r²SCAN+U gives AgMo3O4(PO4)3 (space group P-1) an electrons per atom (filled shells, Ag 4d) of 9.9, a band centre from the valence band top (filled shells, Ag 4d) of -1.09 eV, an electrons per atom (filled shells, Mo 4d) of 3.5, a band centre from the valence band top (filled shells, Mo 4d) of -4.94 eV, an electrons per atom (filled shells, P 3p) of 1.0 and a band centre from the valence band top (filled shells, P 3p) of -6.37 eV.

DFT-r2SCAN gives CCl12Sc7 (space group #146) an electrons per atom (filled shells, Sc 3d) of 1.7, a band centre from the Fermi level (filled shells, Sc 3d) of -3.33 eV, an electrons per atom (filled shells, C 2p) of 3.5, a band centre from the Fermi level (filled shells, C 2p) of -3.18 eV, an electrons per atom (filled shells, Cl 3p) of 5.4 and a band centre from the Fermi level (filled shells, Cl 3p) of -5.86 eV.

DFT-r2SCAN predicts that Cr2GaV (space group #40) has an electrons per atom (filled shells, V 3d) of 3.9, a band centre from the Fermi level (filled shells, V 3d) of -1.80 eV, an electrons per atom (filled shells, Cr 3d) of 5.1, a band centre from the Fermi level (filled shells, Cr 3d) of -2.21 eV, an electrons per atom (filled shells, Ga 4s) of 1.2 and a band centre from the Fermi level (filled shells, Ga 4s) of -7.46 eV.

DFT-r2SCAN predicts that GaNNb3 (space group #63) has an electrons per atom (filled shells, N 2p) of 4.0 and a band centre from the Fermi level (filled shells, N 2p) of -6.08 eV.

DFT-r2SCAN gives NiPt2S4 (space group #227) an electrons per atom (filled shells, Ni 3d) of 8.8, a band centre from the valence band top (filled shells, Ni 3d) of -1.69 eV, an electrons per atom (filled shells, Pt 5d) of 8.3, a band centre from the valence band top (filled shells, Pt 5d) of -4.68 eV, an electrons per atom (filled shells, S 3p) of 4.5 and a band centre from the valence band top (filled shells, S 3p) of -4.96 eV.

r²SCAN+rVV10 predicts that C16H14INO (space group #4) has an electrons per atom (filled shells, C 2p) of 2.8, a band centre from the valence band top (filled shells, C 2p) of -4.62 eV, an electrons per atom (filled shells, H 1s) of 0.7, a band centre from the valence band top (filled shells, H 1s) of -5.47 eV, an electrons per atom (filled shells, O 2p) of 4.8 and a band centre from the valence band top (filled shells, O 2p) of -3.38 eV.

DFT-r2SCAN gives Ga3Ge3INa4O12 sodalite an electrons per atom (filled shells, Ga 4s) of 0.5, a band centre from the valence band top (filled shells, Ga 4s) of -6.09 eV, an electrons per atom (filled shells, Ga 4p) of 0.8, a band centre from the valence band top (filled shells, Ga 4p) of -3.49 eV, an electrons per atom (filled shells, Ge 4s) of 0.5 and a band centre from the valence band top (filled shells, Ge 4s) of -7.20 eV.

DFT-r2SCAN predicts that Ga11La3 (space group #71) has an electrons per atom (filled shells, La 5d) of 2.2, a band centre from the Fermi level (filled shells, La 5d) of -2.72 eV, an electrons per atom (filled shells, La 4f) of 0.2, a band centre from the Fermi level (filled shells, La 4f) of -1.63 eV, an electrons per atom (filled shells, Ga 4s) of 1.1 and a band centre from the Fermi level (filled shells, Ga 4s) of -6.46 eV.